First-principles data

According to DFT-r2SCAN, Ru2IrCo (space group No. 156) ((0001)-plane biaxial strain: +2%, cell clamped out of plane) has a net moment of 0.53 μB/atom. At the DFT-HSE06 level, WVO4 (space group Cmmm) (spins ferromagnetic) shows a net moment of 0.36 μB/atom.